DFT results

## MgSnSi2O6 (#146), nanosheet, 2 layers
rev-vdW-DF2 results
remark: doubtful
ionization energy: 4.35 eV

## LuB2C (#55), neutral point defect v(Lu), 32-atom cell, from the pure elements
WC results
remark: doubtful: it includes the strain energy of another functional's geometry
defect formation energy: 4.33 eV

## MgPd2Cu (#123), neutral point defect Cu(Pd), 32-atom cell, from the pure elements
PET-MAD-S 1.6 (machine-learned potential) results
remark: doubtful: it relaxed to a cell whose proportions differ from the given one's by over 8%
defect formation energy: 0.70 eV

## YZnAl (P-62m)
mBEEF results
density of states within about 0.4 eV of the Fermi level: 0.428 states/eV per atom